We ran r²SCAN+SOC on Bi at the Pd position in B2 PdCu [Pm-3m, #221] (1 in 16) (remark: doubtful) and found that its electronic density of states near the Fermi level (within about 0.4 eV) is 0.491 states/eV per atom.
We ran DFT-HSE06 on the (11-20) surface of Ti3AgS6 [R-3] (8.8 Å film) and found that its calculated E_gap is 0.00 eV.
We ran DFT-HSE06 on neutral antisite Ag on the Co sublattice in Sc₅Co₂Ag [Fmmm, #69] (32-atom cell, from the pure elements) (remark: doubtful: it includes the strain energy of another functional's geometry) and found that its formation enthalpy is 0.00 eV.
We ran DFT-PBEsol on the (010) surface of Ba5ZnIn2 [Pbam] (14.1 Å film) and found that its electronic density of states near the Fermi level (within about 0.2 eV) is 0.858 states/eV per atom.
When the (101) surface of Ti₄FeRh [P4/mmm, #123] (5.7 Å film) is calculated with BEEF-vdW, the electronic density of states near the Fermi level (within about 0.2 eV) is 1.086 states/eV per atom.
When a neutral Pt vacancy in a sheet of SnPt₂O₆ (27-atom cell) is calculated with GAM (remark: doubtful), the work function is 7.50 eV.
When the (110) surface of CoGaGe [F-43m, #216] (9.8 Å film) is calculated with DFT-HSE06 (remark: doubtful: it includes the strain energy of another functional's geometry), the surface energy is 1.34 J/m^2.
We ran HSE06+D3(BJ) on SnPt₂STe₃Se₂ [Cm, #8] and found that its electronic density of states near the Fermi level (within about 0.4 eV) is 0.125 states/eV per atom.
We ran r²SCAN+D3(BJ) on an isolated sheet of digallium pentatelluride (Ga₂Te₅) [C2/m, #12] (1 layer) and found that its ionization potential is 5.14 eV.
We ran DFT-r2SCAN on L12 Pt₃Al and found that its electronic density of states near the Fermi level (within about 0.2 eV) is 0.652 states/eV per atom and its average band velocity magnitude at E_F is 4.020 10⁵ m/s.
We ran DFT-HSE06 on a neutral La vacancy in LaRhSn₃ [I4mm, #107] (25-atom cell) and found that its electronic density of states near the Fermi level (within about 0.4 eV) is 0.308 states/eV per atom.
We ran DFT-PBEsol on the (001) surface of Cs₂HgF₄ [I4/mmm, #139] (7.1 Å film) and found that its surface energy is 0.14 J/m^2.
When Cl at the S position in Cu₃VS₃Se [R3m, #160] (1 in 12) is calculated with DFT-PBEsol, the net μ_spin per cell is 1 μB and the highest spin moment of any atom is 0.790 μB.
When Re at the Ag position in chalcopyrite silver indium ditelluride (1 in 10) is calculated with DFT-PBEsol (remark: doubtful), the substitution energy is 3.69 eV.
When a neutral In vacancy (site 1 of 4) in In₄AsSb₃ [P3m1, #156] (32-atom cell) is calculated with HSE12s, the electronic density of states near the Fermi level (within about 0.4 eV) is 0.293 states/eV per atom.
We ran DFT-HSE06 on the (100) surface of ScPd₂Cu [I4/mmm, #139] (6.0 Å film) (remark: doubtful: it includes the strain energy of another functional's geometry) and found that its surface energy is 1.58 J/m^2.
We ran HSE03 on the (100) surface of RuCoNi [I4mm, #107] (10.2 Å film) and found that its calculated E_gap is 0.00 eV.
When the (010) surface of Cu₂HgIn₂S₅ [Cm, #8] (7.9 Å film) is calculated with r²SCAN+rVV10, the surface energy is 0.60 J/m^2.
When HgSe (F-43m) is measured, the ionisation energy is 5.8 eV (photoelectric threshold). When the (110) surface of mercury(II) selenide (HgSe) [Pmn2₁, #31] (7.8 Å film) is calculated with sX-LDA, the ionization potential is 6.11 eV.
We ran DFT-r2SCAN on Bi at the Ga position in Mn₂CoGa [F-43m, #216] (1 in 8) (remark: doubtful: the run may have ended in a false, metastable or unconverged electronic or spin state) and found that its lattice parameter a is 5.960 angstrom, its doped-site bond distance d_avg, averaged over the 8 nearest neighbours is 2.689 angstrom and its change in cell volume per atom is 3.473 %.
We ran DFT-HSE06 on Fe₂As₂TeSe [P-1, #2] and found that its formation energy is -0.03 eV atom⁻¹.
We ran r²SCAN+D3(BJ)-ATM on I substituting for Se (next to 4 Hg) in Hg2ZnSe3 [P3m1] (1 in 12) (remark: doubtful) and found that its substitution energy is 0.36 eV.
When the (100) surface of Co₃Ni₈ [C2/m, #12] (7.5 Å film) is calculated with LDA (VWN), the net magnetization is 0.95 μB/atom.
When the (010) surface of Pt₅AgZn₆ [Cmmm, #65] (6.0 Å film) is calculated with DFT-HSE06, the calculated E_gap is 0.00 eV.
When the (11-20) surface of MnNiSn [P6₃/mmc, #194] (8.6 Å film) is calculated with TM, the work function is 4.58 eV.
When Cu₃VSSe₃ [R3m, #160] is calculated with DFT-r2SCAN, the second-order elastic constant C33 is 66.84 GPa, the second-order elastic constant C44 is 27.65 GPa, the Poisson's ratio (Voigt–Reuss–Hill average) is 0.251, the aggregate compressional wave velocity V_P is 3.862 km/s, the transverse elastic wave velocity in the polycrystal is 2.225 km/s and the elastic Debye temperature θ_D is 266.1 K.
We ran DFT-r2SCAN on N at the S position (4-fold site) in Sc₂MnS₄ [C2/m, #12] (1 in 16) and found that its net μ_spin per cell is 1 μB and its highest spin moment of any atom is 4.395 μB.
When the (11-20) surface of Hf2ZrSiC4 [P3m1] (7.0 Å film) is calculated with DFT-HSE06, the ionization potential is 3.99 eV.
When the (001) surface of CeScSi [I4/mmm] (7.8 Å film) is calculated with DFT-r2SCAN (remark: doubtful), the surface energy is 0.77 J/m^2.
As measured, bulk Ag2SO3 (P21/c) has an optical gap of 3.31 eV (powder, UV-vis diffuse reflectance). When the (001) surface of silver(I) sulfite (Ag₂SO₃) [P2₁/c, #14] (9.4 Å film) is calculated with DFT-PBEsol, the calculated E_gap is 2.67 eV.
When the (0001) surface of lutetium(III) oxide (Lu₂O₃) [R-3c, #167] (9.8 Å film) is calculated with r²SCAN+SOC, the ionization potential is 3.16 eV.
We ran DFT-r2SCAN on the (110) surface of YPdGe₂ [P2₁/m, #11] (8.6 Å film) and found that its electronic density of states near the Fermi level (within about 0.2 eV) is 0.425 states/eV per atom.